GaAlNP (space group No. 25) / PBEsol / bulk modulus B: 122 GPa
ordered Cd0.25Hg0.25Zn0.5S (space group No. 1), P1 chemical order, 58% hetero-pairs / Stillinger-Weber (force field) / bulk modulus B: 75 GPa
La3YN (space group Pm-3m) / MACE-MPA-0 (machine-learned potential) / bulk modulus B: 48 GPa
pyrite-type CdSe2 / LDA / bulk modulus B: 64 GPa
Ge5Si (space group No. 164) / GFN1-xTB (tight binding) / bulk modulus B: 70 GPa
Pb4SnTe5 (space group No. 139) / PET-OMAD-S (machine-learned potential) / bulk modulus B: 41 GPa
Mn2PtPd2Ni3 (space group Pmm2) / PET-OMat-S (machine-learned potential) / bulk modulus B: 154 GPa
fcc Pt / optB88-vdW / bulk modulus B: 241 GPa; vs measured: bulk modulus = 276 GPa (fcc, 298 K, annealed)
Ba3CdF8 (space group Pm-3m) / PBE / bulk modulus B: 62 GPa
ZrTi3V2N6 (space group Pmm2) / GFN1-xTB (tight binding) / bulk modulus B: 234 GPa
NiO (space group R-3m) / rigid-ion Morse (force field) / bulk modulus B: 193 GPa; vs measured: bulk modulus = 170.99 GPa (trigonal, single crystal, 296 K, isothermal, Hill average, ultrasonic pulse)
ZnSnO3 (space group No. 155) / MACE-MPA-0 (machine-learned potential) / bulk modulus B: 157 GPa
NaAgIBr (space group No. 160) / PET-MAD-S 1.6 (machine-learned potential) / bulk modulus B: 27 GPa
half-Heusler TaFeSb / PBE / bulk modulus B: 176 GPa
Si3P4 (space group No. 173) / PET-OMat-S (machine-learned potential) / bulk modulus B: 74 GPa
TiMo6 (space group No. 69) / EAM (force field) / bulk modulus B: 230 GPa